PBE run on CoIrNi2Si4 (Pm) finished: average of the 10 shortest interatomic distances from the Ir site = 2.575 angstrom
PBEsol run on Pt3IrGe2Si2 (Pm) finished: average of the 10 shortest interatomic distances from the Ir site = 2.665 angstrom